Simulation summary

Task: estimate the r2SCAN result for a (110)-oriented surface of BiLuTe3 (space group #70).
Answer: surface energy 0.2 J/m2

Q: What does r2SCAN give for a (011)-oriented surface of Al2NbTaHf4 (space group #38)?
A: The surface energy is 2.0 J/m2.

Task: estimate the r2SCAN result for the (110) surface of cubic ReO3 (space group Pm-3m).
Answer: surface energy 0.9 J/m2

Q: What does r2SCAN give for the (210) surface of CaZn3O4 (space group Pmn21)?
A: The surface energy is 1.0 J/m2.

Task: estimate the r2SCAN+rVV10 result for the (10-10) surface of SnSiF6 (space group R-3m) (remark: perhaps lowered by a distortion).
Answer: surface energy 0.3 J/m2

Q: What does r2SCAN give for a (103)-oriented surface of ZnNiLuSi2 (space group #119) (treated as non-magnetic)?
A: The surface energy is 1.4 J/m2.

Task: estimate the r2SCAN+rVV10 result for a (210)-oriented surface of Ta2AcO6 (space group #123).
Answer: surface energy 1.4 J/m2

Q: What does r2SCAN give for a (30-31)-oriented surface of Ga3InN4 (space group #186) (remark: may be polar)?
A: The surface energy is 2.1 J/m2.

Q: What does r2SCAN+rVV10 give for a (001)-oriented surface of BeLiP (space group #129)?
A: The surface energy is 0.6 J/m2.

Task: estimate the r2SCAN result for a (001)-oriented surface of CoFeB (space group #69).
Answer: surface energy 2.7 J/m2

Task: estimate the r2SCAN result for a (10-10)-oriented surface of SiC (silicon carbide) (space group #173).
Answer: surface energy 2.8 J/m2
In the lab, SiC (phase not stated) shows a mean surface energy of 2.8 J/m² (ceramic).

Q: What does r2SCAN give for a (010)-oriented surface of Ga2Se5 (space group #58)?
A: The surface energy is 0.0 J/m2.

Task: estimate the r2SCAN+rVV10 result for a (001)-oriented surface of Zn2HgK2GeTe6 (space group #15).
Answer: surface energy 0.2 J/m2

Task: estimate the r2SCAN result for a (110)-oriented surface of Hg2GeSiP4 (space group #82).
Answer: surface energy 0.8 J/m2

Task: estimate the r2SCAN+rVV10 result for a (112)-oriented surface of HgAu2 (space group #71).
Answer: surface energy 0.9 J/m2

Q: What does r2SCAN+U give for a (001)-oriented surface of FeMn2CsO6 (space group #12)?
A: The surface energy is 0.3 J/m2.